[HSE] O on N's site in a stack of amorphous ZrO2 between TiN(001) electrodes with 5.2 more O per nm², 4.3 Å inside the electrode from interface 1, at a site bonded to 6 Ti, 8.6×10¹³ per cm² (remark: one site in one model): Bader charge of the O atom = -1.50 e
[GGA-PBEsol] O on N's site in a stack of amorphous HfO2 between TaN(001) electrodes, in the electrode's outer plane at interface 1, at a site bonded to 1 Hf + 5 Ta, 8.0×10¹³ per cm² (remark: one site in one model): Bader charge of the O atom = -1.37 e